Computed values

| formula | space group | functional | net magnetic moment μ [μB/atom] |
|---|---|---|---|
| orthorhombic Co$_3$NiAu$_2$Cu$_2$N$_2$ | Fmmm, orthorhombic | DFT-LDA | 0.33 |